Relaxed structures from a DFT study of Ni on Ga's site at the P core of the 90° Shockley partial in GaP (F-43m)

They can include metastable forms and reference structures, such as a clean host or a free molecule. Learned potentials proposed many of the starting structures, and made any amorphous part.

The defect in the dipole's cell (Ga287NiP288, net moment 3 μB), relaxed in r2SCAN:
576
Lattice="18.8726 -18.9398 0.0166 21.1277 18.9398 -0.0294 0 0 15.4207" pbc="T T T"
P 10.562 -9.86 0.02
P 26.159 -6.716 0.001
Ga 28.373 -5.965 0.021
Ga 8.272 -5.884 0.015
P 28.44 -3.595 0.016
P 34.834 -3.648 -0.007
P 8.181 -3.519 0.013
P 21.898 -3.549 -0.002
Ga 3.659 -2.754 0.011
P 17.831 -0.41 0.001
Ga 1.056 0.407 0.008
P 34.08 2.713 0.002
P 20.335 2.763 -0.003
P 13.806 2.887 -0.006
Ga 16.005 3.607 -0.002
Ga 22.576 3.565 -0.006
Ga 36.308 3.567 -0.015
P 16.071 5.949 0.006
P 22.682 5.926 -0.002
P 29.43 5.864 0.034
Ga 18.277 6.723 -0.002
Ga 24.923 6.706 0.003
Ga 31.677 6.686 0
P 11.665 9.051 -0.01
P 18.295 9.075 0.003
P 24.957 9.072 -0.001
Ga 13.874 9.812 0.027
Ga 20.505 9.869 -0.006
Ga 27.194 9.864 0.01
P 20.466 12.23 -0.01
P 27.169 12.234 -0.007
Ga 16.048 12.944 -0.006
Ga 22.682 13.022 -0.013
P 22.57 15.383 -0.024
Ga 18.125 16.15 -0.022
P 3.311 -0.398 0.057
Ga 7.587 0.408 0.055
Ga 29.414 3.475 0.089
P 13.851 12.158 0.069
Ga 30.659 -2.895 0.225
Ga 13.4 0.587 0.218
P 31.263 -0.601 0.75
Ga 11.148 0.592 1.31
P 33.33 -0.601 1.641
P 11.775 -3.435 1.793
P 10.55 2.835 1.828
P 16.326 -16.169 1.932
Ga 18.544 -15.363 1.936
P 18.429 -13.01 1.932
P 25.034 -12.975 1.911
Ga 13.918 -12.253 1.937
Ga 20.647 -12.215 1.927
P 13.916 -9.867 1.932
P 20.607 -9.858 1.915
P 27.209 -9.856 1.912
Ga 16.169 -9.077 1.927
Ga 22.821 -9.072 1.924
Ga 29.431 -9.14 1.928
P 29.431 -6.805 1.936
P 16.204 -6.702 1.938
P 22.856 -6.711 1.926
P 9.457 -6.635 1.937
Ga 18.455 -5.925 1.925
Ga 25.07 -5.94 1.926
Ga 11.722 -5.827 1.873
P 18.575 -3.554 1.937
P 25.167 -3.575 1.921
P 4.826 -3.53 1.947
Ga 33.751 -2.923 1.933
Ga 20.822 -2.753 1.923
Ga 27.379 -2.825 1.936
Ga 14.128 -2.715 1.902
P 27.706 -0.463 1.866
P 21.144 -0.395 1.906
Ga 16.828 0.4 1.947
Ga 23.408 0.406 1.856
Ga 37.759 0.415 1.89
P 4.067 2.772 1.917
P 17.04 2.762 1.926
P 23.696 2.76 1.91
Ga 32.839 3.435 1.931
Ga 25.976 3.524 1.919
Ga 6.235 3.621 1.888
Ga 19.257 3.56 1.926
Ga 12.715 3.673 1.903
P 32.794 5.838 1.919
P 19.359 5.92 1.927
P 26.054 5.898 1.924
P 12.761 5.998 1.926
Ga 8.359 6.747 1.874
Ga 14.978 6.717 1.934
Ga 21.579 6.718 1.926
P 21.613 9.082 1.924
P 28.336 9.066 1.938
Ga 17.186 9.845 1.932
Ga 23.84 9.874 1.924
P 17.15 12.199 1.931
P 23.813 12.241 1.918
Ga 19.347 13.004 1.919
Ga 26.044 13.043 1.923
P 19.236 15.363 1.906
Ga 21.429 16.171 1.902
P 21.116 18.532 1.901
Ga 9.445 -9.033 1.951
Ga 31.626 -6.058 2.04
Ga 7.059 -2.692 1.978
P 14.62 -0.39 1.977
Ga 4.44 0.419 1.974
Ga 28.31 6.674 1.965
P 14.983 9.059 1.95
P 6.732 -0.334 2.096
P 30.49 2.655 2.067
P 31.588 -3.719 2.173
Ga 29.858 0.365 2.376
P 11.318 -0.356 3.542
Ga 26.599 0.384 3.746
Ga 34.302 0.389 3.714
Ga 26.109 -9.112 3.848
P 12.822 -6.637 3.835
Ga 24.117 -2.769 3.846
Ga 10.753 -2.658 3.772
P 24.392 -0.409 3.82
P 36.6 -0.413 3.758
Ga 1.075 0.411 3.84
P 34.052 2.737 3.836
P 13.745 2.768 3.817
P 20.346 2.762 3.849
P 7.282 2.892 3.837
Ga 15.955 3.549 3.85
Ga 22.589 3.559 3.842
Ga 36.303 3.555 3.824
Ga 9.476 3.669 3.774
P 22.694 5.926 3.847
P 9.461 6.003 3.797
Ga 24.935 6.715 3.849
P 24.977 9.09 3.848
P 20.459 12.218 3.846
P 27.223 12.289 3.846
Ga 22.673 13.013 3.843
P 22.555 15.373 3.832
Ga 18.125 16.171 3.825
P 19.65 -16.172 3.863
Ga 21.852 -15.365 3.865
P 15.071 -13.023 3.861
P 21.741 -13.013 3.861
Ga 17.309 -12.228 3.861
Ga 23.943 -12.222 3.855
P 10.563 -9.868 3.873
P 17.281 -9.865 3.86
P 23.902 -9.872 3.856
Ga 19.514 -9.079 3.858
Ga 12.803 -9.033 3.854
P 26.116 -6.771 3.855
P 19.55 -6.715 3.857
Ga 28.334 -6.091 3.862
Ga 15.094 -5.885 3.865
Ga 21.775 -5.922 3.855
Ga 8.344 -5.782 3.872
P 28.33 -3.769 3.851
P 21.893 -3.557 3.851
P 34.842 -3.621 3.876
P 15.184 -3.51 3.874
P 8.359 -3.365 3.873
Ga 3.637 -2.763 3.864
Ga 17.478 -2.749 3.863
P 3.307 -0.402 3.862
P 17.822 -0.395 3.906
Ga 13.534 0.394 3.893
Ga 20.081 0.404 3.861
P 27.073 2.715 3.871
P 16.045 5.908 3.86
P 29.426 5.858 3.918
Ga 11.667 6.748 3.851
Ga 18.257 6.697 3.853
Ga 31.681 6.675 3.855
P 11.659 9.082 3.857
P 18.285 9.055 3.855
Ga 13.881 9.803 3.885
Ga 20.495 9.857 3.852
Ga 27.219 9.899 3.857
P 13.869 12.139 3.925
Ga 16.049 12.961 3.865
Ga 29.4 3.469 3.985
Ga 30.444 -2.923 4.102
Ga 7.714 0.589 4.081
P 29.877 -0.615 4.645
Ga 9.964 0.588 5.181
P 27.802 -0.606 5.512
P 33.422 -0.466 5.689
Ga 37.73 0.405 5.699
P 10.521 2.833 5.684
Ga 12.725 3.585 5.747
Ga 8.364 6.74 5.742
P 21.121 18.541 5.731
P 16.304 -16.176 5.784
Ga 18.53 -15.373 5.79
P 18.42 -13.017 5.794
P 25.033 -12.973 5.798
Ga 13.952 -12.215 5.792
Ga 20.64 -12.222 5.796
P 20.6 -9.864 5.804
P 27.212 -9.857 5.78
P 13.932 -9.843 5.78
Ga 16.182 -9.068 5.795
Ga 22.814 -9.081 5.788
Ga 29.427 -9.119 5.804
Ga 9.445 -9.036 5.8
P 29.43 -6.782 5.81
P 16.215 -6.7 5.783
P 22.845 -6.722 5.787
P 9.456 -6.639 5.798
Ga 25.058 -5.965 5.784
Ga 18.463 -5.924 5.793
Ga 11.719 -5.829 5.785
P 4.805 -3.554 5.783
P 18.583 -3.558 5.782
P 25.133 -3.609 5.783
P 11.765 -3.433 5.78
Ga 27.342 -2.915 5.761
Ga 20.829 -2.756 5.782
Ga 33.732 -2.831 5.788
Ga 7.027 -2.709 5.782
Ga 14.092 -2.694 5.827
P 21.149 -0.4 5.784
Ga 4.303 0.417 5.814
Ga 16.691 0.403 5.831
Ga 23.381 0.417 5.765
P 4.063 2.779 5.784
P 17.023 2.757 5.782
P 23.679 2.769 5.777
Ga 19.251 3.55 5.774
Ga 32.922 3.543 5.803
Ga 6.24 3.622 5.789
Ga 25.944 3.551 5.773
P 12.75 5.937 5.764
P 19.355 5.914 5.779
P 26.042 5.917 5.784
P 32.844 5.909 5.78
Ga 14.961 6.697 5.789
Ga 21.579 6.709 5.775
Ga 28.296 6.698 5.819
P 14.977 9.044 5.808
P 21.611 9.073 5.777
P 28.331 9.081 5.792
Ga 17.184 9.83 5.783
Ga 23.838 9.862 5.775
P 17.156 12.182 5.781
P 23.806 12.227 5.769
Ga 19.347 13.008 5.772
Ga 26.035 13.025 5.768
P 19.235 15.371 5.757
Ga 21.43 16.178 5.758
Ga 31.635 -6.046 5.865
P 31.606 -3.704 5.949
P 6.503 -0.386 5.856
P 14.391 -0.336 5.94
P 30.685 2.702 5.926
Ga 31.285 0.408 6.23
P 9.793 -0.381 7.395
Ga 10.413 -2.682 7.622
P 24.544 -0.406 7.631
Ga 26.848 0.388 7.583
Ga 34.536 0.374 7.57
Ga 9.489 3.637 7.628
P 19.643 -16.174 7.719
Ga 21.841 -15.355 7.727
P 15.074 -13.013 7.722
P 21.735 -12.996 7.735
Ga 17.31 -12.218 7.729
Ga 23.931 -12.179 7.715
P 10.562 -9.86 7.731
P 17.284 -9.856 7.727
P 23.902 -9.831 7.727
Ga 12.811 -9.058 7.716
Ga 26.119 -9.072 7.709
P 12.854 -6.678 7.693
P 19.55 -6.711 7.724
P 26.159 -6.716 7.713
Ga 28.373 -5.965 7.731
Ga 8.272 -5.883 7.726
Ga 15.124 -5.92 7.728
Ga 21.774 -5.92 7.722
P 15.234 -3.551 7.712
P 28.44 -3.595 7.726
P 34.834 -3.648 7.701
P 8.181 -3.519 7.723
P 21.898 -3.549 7.712
Ga 3.659 -2.754 7.721
Ga 17.505 -2.766 7.717
Ga 24.126 -2.756 7.705
P 17.83 -0.41 7.713
P 36.742 -0.422 7.657
Ga 1.056 0.407 7.719
Ga 20.063 0.407 7.695
P 27.109 2.735 7.675
P 34.08 2.714 7.713
P 7.33 2.784 7.696
P 20.335 2.763 7.705
P 13.805 2.887 7.704
Ga 16.005 3.606 7.708
Ga 22.576 3.565 7.703
Ga 36.308 3.567 7.699
P 16.07 5.949 7.716
P 22.682 5.926 7.707
P 29.429 5.865 7.742
P 9.458 5.974 7.663
Ga 11.669 6.715 7.691
Ga 18.277 6.722 7.708
Ga 24.923 6.706 7.712
Ga 31.677 6.686 7.71
P 11.665 9.051 7.701
P 18.295 9.075 7.713
P 24.957 9.073 7.708
Ga 13.874 9.812 7.737
Ga 20.505 9.869 7.704
Ga 27.194 9.864 7.72
P 20.466 12.23 7.7
P 27.169 12.235 7.704
Ga 16.048 12.944 7.703
Ga 22.682 13.022 7.697
P 22.57 15.383 7.687
Ga 18.124 16.151 7.688
Ga 19.529 -9.084 7.774
P 3.31 -0.398 7.768
Ga 7.587 0.409 7.766
Ga 29.414 3.476 7.798
P 13.851 12.158 7.779
Ga 30.659 -2.895 7.934
Ga 13.402 0.586 7.928
P 31.263 -0.602 8.459
Ga 11.146 0.593 9.024
P 33.329 -0.604 9.349
P 11.775 -3.436 9.505
P 10.55 2.836 9.539
P 16.324 -16.172 9.645
Ga 18.543 -15.36 9.647
P 25.033 -12.974 9.627
P 13.916 -9.872 9.646
P 27.212 -9.857 9.628
Ga 29.432 -9.14 9.64
P 29.431 -6.805 9.646
P 22.86 -6.707 9.646
P 9.456 -6.636 9.649
Ga 25.068 -5.939 9.636
Ga 11.72 -5.828 9.589
P 25.17 -3.573 9.633
Ga 33.751 -2.925 9.642
Ga 27.38 -2.823 9.646
Ga 14.128 -2.715 9.618
Ga 20.823 -2.746 9.638
P 27.707 -0.462 9.577
P 21.145 -0.39 9.614
Ga 23.409 0.41 9.567
Ga 37.757 0.414 9.6
P 4.068 2.771 9.633
P 17.04 2.763 9.636
P 23.697 2.763 9.62
Ga 32.836 3.433 9.641
Ga 25.977 3.525 9.628
Ga 6.235 3.623 9.601
Ga 19.257 3.56 9.636
Ga 12.716 3.674 9.614
P 32.789 5.835 9.628
P 19.359 5.92 9.637
P 26.054 5.899 9.634
P 12.761 5.999 9.637
Ga 8.358 6.747 9.586
Ga 14.978 6.718 9.644
Ga 21.58 6.718 9.636
P 21.613 9.082 9.634
P 28.336 9.066 9.648
Ga 17.187 9.845 9.642
Ga 23.84 9.874 9.635
P 17.15 12.199 9.641
P 23.813 12.24 9.628
Ga 19.347 13.004 9.629
Ga 26.043 13.043 9.633
P 19.236 15.362 9.616
Ga 21.428 16.171 9.613
P 21.115 18.531 9.612
P 18.426 -13.012 9.652
Ga 13.912 -12.256 9.652
Ga 20.627 -12.155 9.66
Ga 16.185 -9.103 9.687
Ga 22.763 -9.072 9.656
Ga 9.444 -9.033 9.662
P 16.224 -6.717 9.662
Ga 31.626 -6.058 9.75
Ga 18.486 -5.937 9.685
P 18.58 -3.556 9.652
P 4.826 -3.53 9.657
Ga 7.059 -2.692 9.688
P 14.618 -0.389 9.689
Ga 4.44 0.419 9.686
Ga 16.827 0.402 9.658
Ga 28.31 6.674 9.675
P 14.983 9.059 9.66
P 20.545 -9.809 9.768
P 6.732 -0.334 9.806
P 30.488 2.654 9.776
P 31.587 -3.719 9.883
Ga 29.859 0.366 10.085
P 11.319 -0.356 11.255
Ga 34.296 0.38 11.424
P 12.826 -6.64 11.546
Ga 10.752 -2.658 11.483
P 24.399 -0.396 11.53
P 36.598 -0.415 11.468
Ga 26.604 0.391 11.456
P 34.041 2.725 11.546
P 13.746 2.77 11.527
P 7.283 2.89 11.548
Ga 36.289 3.54 11.535
Ga 9.477 3.669 11.485
P 9.463 6.003 11.507
P 22.555 15.372 11.542
Ga 18.124 16.171 11.535
P 19.649 -16.172 11.574
Ga 21.848 -15.354 11.576
P 15.047 -13.049 11.572
P 21.731 -13.007 11.571
Ga 17.273 -12.239 11.571
Ga 23.93 -12.213 11.566
P 10.561 -9.869 11.583
P 17.337 -9.914 11.571
P 23.895 -9.865 11.566
Ga 26.099 -9.111 11.559
Ga 12.802 -9.037 11.564
Ni 19.405 -9.003 11.569
P 19.623 -6.759 11.567
P 26.116 -6.77 11.565
Ga 28.333 -6.091 11.573
Ga 15.104 -5.893 11.575
Ga 21.776 -5.884 11.565
Ga 8.342 -5.782 11.582
P 28.33 -3.769 11.561
P 34.841 -3.621 11.587
P 15.188 -3.513 11.584
P 21.912 -3.527 11.561
P 8.358 -3.366 11.583
Ga 3.637 -2.764 11.574
Ga 24.128 -2.752 11.556
Ga 17.482 -2.748 11.573
P 3.306 -0.405 11.572
P 17.822 -0.393 11.617
Ga 1.074 0.412 11.55
Ga 13.534 0.396 11.605
Ga 20.081 0.406 11.571
P 27.075 2.72 11.581
P 20.347 2.764 11.56
Ga 15.955 3.55 11.561
Ga 22.589 3.56 11.552
P 16.045 5.909 11.57
P 22.694 5.927 11.558
P 29.425 5.859 11.628
Ga 11.668 6.748 11.561
Ga 18.258 6.697 11.564
Ga 24.936 6.715 11.559
Ga 31.679 6.675 11.565
P 11.662 9.082 11.567
P 18.285 9.055 11.565
P 24.976 9.09 11.558
Ga 13.882 9.803 11.595
Ga 20.495 9.857 11.562
Ga 27.219 9.899 11.568
P 13.869 12.139 11.636
P 20.458 12.218 11.557
P 27.222 12.289 11.556
Ga 16.048 12.961 11.575
Ga 22.672 13.012 11.553
Ga 29.401 3.47 11.695
Ga 30.445 -2.924 11.813
Ga 7.714 0.588 11.792
P 29.879 -0.615 12.355
Ga 9.965 0.588 12.893
P 27.804 -0.605 13.222
P 20.538 -9.817 13.372
P 33.422 -0.47 13.402
Ga 37.729 0.404 13.409
P 10.522 2.833 13.395
P 21.121 18.541 13.441
P 16.302 -16.179 13.493
Ga 18.529 -15.37 13.5
P 18.417 -13.02 13.495
P 25.033 -12.974 13.503
Ga 13.946 -12.218 13.497
Ga 20.621 -12.163 13.484
P 27.214 -9.857 13.485
P 13.933 -9.847 13.487
Ga 16.198 -9.094 13.457
Ga 22.755 -9.081 13.476
Ga 29.428 -9.119 13.513
Ga 9.444 -9.037 13.51
P 29.43 -6.782 13.521
P 16.235 -6.716 13.48
P 22.848 -6.718 13.488
P 9.455 -6.639 13.508
Ga 25.056 -5.965 13.494
Ga 18.494 -5.936 13.453
Ga 11.718 -5.83 13.489
P 4.805 -3.554 13.494
P 18.588 -3.56 13.487
P 25.137 -3.607 13.491
P 11.765 -3.433 13.489
Ga 27.343 -2.914 13.472
Ga 20.829 -2.75 13.487
Ga 33.732 -2.834 13.5
Ga 7.027 -2.709 13.493
Ga 14.092 -2.692 13.531
P 21.149 -0.395 13.496
Ga 4.303 0.416 13.521
Ga 16.691 0.404 13.541
Ga 23.382 0.42 13.475
P 4.063 2.777 13.488
P 17.023 2.758 13.492
P 23.68 2.772 13.489
Ga 19.252 3.55 13.486
Ga 32.918 3.54 13.514
Ga 6.24 3.623 13.498
Ga 12.725 3.586 13.459
Ga 25.945 3.552 13.484
P 12.751 5.937 13.475
P 19.356 5.914 13.49
P 26.043 5.918 13.495
P 32.839 5.906 13.492
Ga 8.363 6.74 13.45
Ga 14.962 6.697 13.499
Ga 21.579 6.709 13.486
Ga 28.297 6.698 13.53
P 14.978 9.044 13.519
P 21.611 9.073 13.487
P 28.331 9.081 13.503
Ga 17.185 9.83 13.493
Ga 23.838 9.862 13.486
P 17.155 12.182 13.492
P 23.806 12.227 13.479
Ga 19.347 13.008 13.482
Ga 26.034 13.025 13.478
P 19.234 15.371 13.467
Ga 21.43 16.179 13.468
Ga 31.634 -6.047 13.576
P 6.503 -0.387 13.566
P 30.683 2.701 13.638
P 31.605 -3.705 13.66
P 14.391 -0.335 13.651
Ga 31.285 0.407 13.941
P 9.791 -0.381 15.104
Ga 10.412 -2.682 15.33
P 24.544 -0.406 15.341
Ga 26.849 0.388 15.292
Ga 34.537 0.373 15.281
Ga 9.489 3.637 15.339
P 19.643 -16.174 15.428
Ga 21.841 -15.356 15.425
P 15.073 -13.013 15.429
P 21.735 -12.996 15.411
Ga 17.31 -12.218 15.423
Ga 23.931 -12.179 15.417
P 17.284 -9.856 15.419
P 23.902 -9.831 15.405
Ga 12.811 -9.058 15.415
Ga 19.529 -9.085 15.368
Ga 26.119 -9.072 15.408
P 12.854 -6.678 15.396
P 19.55 -6.712 15.417
Ga 15.125 -5.92 15.405
Ga 21.774 -5.92 15.414
P 15.234 -3.551 15.415
Ga 17.505 -2.766 15.416
Ga 24.126 -2.756 15.412
P 36.742 -0.423 15.369
Ga 20.064 0.407 15.406
P 27.109 2.735 15.386
P 7.33 2.783 15.404
P 9.458 5.974 15.372
Ga 11.669 6.715 15.401
